At the HSE06 + SOC level, the MgZnO (Mg fraction 0.125)/Mg0.125Cd0.125Zn0.75O heterojunction, coherently strained to (0001)-oriented ZnO (remark: this method failed a lab check: barrier for holes) shows a hole barrier from Mg0.125Zn0.875O into Mg0.125Cd0.125Zn0.75O of -0.032 eV.

At the HSE06 + SOC level, the GaAs/MgS heterojunction, coherently strained to (110)-oriented Ge shows a hole barrier from GaAs into MgS of 2.689 eV, a calculated band gap E_g of GaAs of 1.306 eV and a calculated band gap E_g of MgS of 4.534 eV.

According to a dielectric-dependent hybrid + SOC, the KTa0.25Sb0.75O3/La0.5Bi0.5Al0.25Lu0.75O3 heterojunction, coherently strained to (001)-oriented KTa0.25Sb0.75O3 has a hole barrier from KTa0.25Sb0.75O3 into La0.5Bi0.5Al0.25Lu0.75O3 of -1.796 eV, a calculated band gap E_g of KTa0.25Sb0.75O3 of 3.131 eV and a calculated band gap E_g of La0.5Bi0.5Al0.25Lu0.75O3 of 3.662 eV.

At the HSE06 + SOC level, the Ge/Zn0.625Cd0.375S0.375Se0.625 heterojunction, coherently strained to (110)-oriented GaAs shows a hole barrier from Ge into Zn0.625Cd0.375S0.375Se0.625 of 1.585 eV, a calculated band gap E_g of Ge of 0.711 eV and a calculated band gap E_g of Zn0.625Cd0.375S0.375Se0.625 of 2.113 eV.

According to a dielectric-dependent hybrid + SOC, β-Al1.25In0.25Ga0.5O3/β-In0.25Ga1.75O3 on β-Ga2O3(010) (remark: this method failed a lab check: barrier for holes) has a hole barrier from β-Al1.25In0.25Ga0.5O3 into β-In0.25Ga1.75O3 of -0.101 eV.

At the a dielectric-dependent hybrid + SOC level, the CaSnO3/KNbO3 heterojunction, coherently strained to (001)-oriented CaSnO3 shows a hole barrier from CaSnO3 into KNbO3 of -0.772 eV, a calculated band gap E_g of CaSnO3 of 4.986 eV and a calculated band gap E_g of KNbO3 of 2.936 eV.

At the a dielectric-dependent hybrid + SOC level, β-Al0.25Ga1.75O3/β-Al0.75Ga1.25O3 on β-Ga2O3(001) (remark: this method failed a lab check: barrier for holes) shows a hole barrier from β-Al0.25Ga1.75O3 into β-Al0.75Ga1.25O3 of 0.045 eV.

According to a dielectric-dependent hybrid + SOC, the β-(In0.125Ga0.875)2O3/β-(Al0.125Ga0.875)2O3 heterojunction, coherently strained to (001)-oriented β-(In0.125Ga0.875)2O3 (remark: this method failed a lab check: barrier for holes) has a hole barrier from β-(In0.125Ga0.875)2O3 into β-(Al0.125Ga0.875)2O3 of -0.065 eV.

According to HSE06 + SOC, Hg0.375Zn0.625S/Ge on Ge(110) has a hole barrier from Hg0.375Zn0.625S into Ge of -1.522 eV, a calculated band gap E_g of Hg0.375Zn0.625S of 1.799 eV and a calculated band gap E_g of Ge of 0.716 eV.

According to HSE06 + SOC, the AlN/GaN heterojunction, coherently strained to (0001)-oriented Al0.625Ga0.375N (remark: this method failed a lab check: barrier for holes) has a hole barrier from AlN into GaN of -0.740 eV. When the interface of AlN with GaN is measured, the valence band offset is 0.7 eV (in size, (0001) face).

According to a dielectric-dependent hybrid + SOC, the NaTa0.25Nb0.75O3/LaAl0.5Sc0.5O3 heterojunction, coherently strained to (001)-oriented NaTa0.25Nb0.75O3 has a hole barrier from NaTa0.25Nb0.75O3 into LaAl0.5Sc0.5O3 of -0.066 eV, a calculated band gap E_g of NaTa0.25Nb0.75O3 of 3.685 eV and a calculated band gap E_g of LaAl0.5Sc0.5O3 of 6.532 eV.

At the a dielectric-dependent hybrid + SOC level, the β-Al0.5In0.5GaO3/β-Ga2O3 heterojunction, coherently strained to (001)-oriented β-Al1.25In0.5Ga0.25O3 (remark: this method failed a lab check: barrier for holes) shows a hole barrier from β-Al0.5In0.5GaO3 into β-Ga2O3 of 0.162 eV.